Simulation summary

| formula | space group | lab value | functional | remark | computed Eg [eV] |
|---|---|---|---|---|---|
| silver cadmium oxide Ag2CdO4 | I41/a, tetragonal | - | HSE06 | - | 2.15 |
| Sr2MnCrCmO7 | I4mm, tetragonal | - | HSE06 | - | 0.00 |
| lithium lead thorium chloride Li2PbThCl8 | P-1, triclinic | - | r2SCAN+rVV10 | - | 4.17 |
| CLi3O7PZn | P21, monoclinic | - | r2SCAN | - | 5.22 |
| Ba3Ga2GeSi | Imm2 | - | r2SCAN | - | 0.00 |
| lithium calcium bismuth fluoride LiCaBiF6 | P-31c, trigonal | - | HSE06 | - | 6.62 |
| C8H7KO2S | P21/c, monoclinic | - | r2SCAN+rVV10 | - | 3.41 |
| Mg-Cu compound Mg2Cu | I4/mcm, tetragonal | Mg2Cu (Fddd): band gap 0 eV (metallic, no gap) | r2SCAN | - | 0.00 |
| Mn-Cu-Ga compound MnCu8Ga2 | C2/m, monoclinic | - | r2SCAN | - | 0.00 |
| rubidium samarium erbium telluride Rb3Sm2ErTe6 | C2/m, monoclinic | - | HSE06 | 4f levels left out | 1.92 |
| CaCrO4·H2O | Pbca | - | r2SCAN | - | 3.17 |
| Ca-Zr-Ir-Al compound CaZrIr2Al | I-4m2, tetragonal | - | r2SCAN | - | 0.00 |
| Am2AuP2O | C2/m | - | HSE06 | - | 0.00 |
| Ca-Pd-Ag compound Ca2Pd3Ag | R-3m, rhombohedral | - | r2SCAN | - | 0.00 |
| sodium gallium protactinium chloride NaGaPaCl6 | P-31c, trigonal | - | HSE06 | - | 3.37 |
| B7IMn3O13 | F-43c, cubic | - | HSE06 | - | 5.45 |
| CuF16Sb2Xe2 | P21/c, monoclinic | - | HSE06 | - | 4.19 |
| HoO9P3 | Cc, monoclinic | - | HSE06 | 4f levels left out | 7.64 |
| rubidium bismuth uranium selenide Rb3Bi3USe8 | R-3m, rhombohedral | - | HSE06 | - | 1.93 |
| Br3ClCuFe | P1, triclinic | - | HSE06 | - | 2.08 |
| rubidium aluminum molybdenum oxide RbAlMo2O8 | P-3m1, trigonal | - | HSE06 | - | 5.43 |
| MoS4Ta2Te2 | P3m1, trigonal | - | r2SCAN+rVV10 | - | 0.00 |
| HfTi5C3 | C2/m | - | r2SCAN | - | 0.00 |
| NaSn4(PO4)3 | R3c | - | HSE06 | - | 4.84 |